DFT results

TaZnAl₂ (P4/mmm) was studied in PET-OMAD-S (machine-learned potential), where its lowest zone-centre optic mode frequency (negative when imaginary) equals 127.6 cm^-1.